DFT results

Formula & Space group & System & Functional & Result \\
\hline
V2Ti2O7 & C2/m, No. 12 & - & hybrid DFT (HSE06) & theoretical largest gap near E_F 2.669 eV; theoretical energy gap between occupied and unoccupied states 2.669 eV; highest spin moment of any atom 1.651 μ_B \\
Co2B (dicobalt boride) & I4/mcm, No. 140 & Ir_Co, 1 in 16 & DFT (PBEsol) & density of states N(E) averaged over approximately E_F ± 0.4 eV 1.021 states/eV per atom; DOS spin polarization near E_F -44.07 %; net spin magnetization integrated over the cell 13.48 μ_B; highest spin moment of any atom 1.183 μ_B \\
Hf3Zr3Co4Si6 & Amm2, No. 38 & Ni_Co (site 2 of 2), 1 in 12 & MACE-MPA-0 (machine-learned potential) & energy of substitution -0.16 eV \\
(010) Sc4FeTe surface & C2/c, No. 15 & 12.1 Å film & HISS & density of states N(E) averaged over approximately E_F ± 0.2 eV 0.737 states/eV per atom \\
La8Rh3Co & R-3m, No. 166 & Zr_La (next to 3 Rh), 1 in 16 & DFT (r2SCAN) & energy of substitution 0.81 eV \\
(010) Mg2MnGaN4 surface & Pmn21, No. 31 & 11.4 Å film & hybrid DFT (HSE06) & CBM depth below vacuum 2.88 eV \\
(10-10) Fe6Ge2P surface & P-62m, No. 189 & 16.4 Å film & hybrid DFT (HSE06) & net magnetic moment μ 1.68 Bohr magnetons per atom \\
RbTlI2 & R-3m & - & TPSS & atomic volume 49.3 Å³/atom \\
Ta2Nb2W7Mo & P3m1 & Zr substituting for Nb (14-fold site), 1 in 6 & DFT (PBEsol) & energy of substitution 0.55 eV \\
SrMgPd5P2 & P4/mmm, No. 123 & Mg_i (q = 0), 36-atom cell & DFT-LDA & density of states N(E) averaged over approximately E_F ± 0.4 eV 0.298 states/eV per atom \\
(110) Hf2Zn2Ga surface & Cmmm, No. 65 & 8.0 Å film & PET-MAD-S 1.6 (machine-learned potential) & E_surf 2.04 J m-2 \\
SrY2Sn9 & P4/mmm, No. 123 & Sb_Sn (site 1 of 4), 1 in 18 & DFT (PBEsol) & density of states N(E) averaged over approximately E_F ± 0.4 eV 0.499 states/eV per atom \\